Computed values

Q: What does DFT (r2SCAN) give for an ordered alloy with Mn on 1 of 16 Mo sites in Mo [Im-3m] (neutral Mo15Mn cell of symmetry Pm-3m, in tension along [100], other stresses relaxed)?
A: The distance between the Mo-Mo neighbours that the load stretches most (at 0% tensile strain) is 3.154 Å, the distance between the Mo-Mo neighbours that the load stretches most (at 1% tensile strain) is 3.189 Å, the distance between the Mo-Mo neighbours that the load stretches most (at 2.5% tensile strain) is 3.241 Å, the distance between the Mo-Mo neighbours that the load stretches most (at 5% tensile strain) is 3.327 Å, the distance between the Mo-Mo neighbours that the load stretches most (at 7.5% tensile strain) is 3.414 Å and the distance between the Mo-Mo neighbours that the load stretches most (at 10% tensile strain) is 3.500 Å.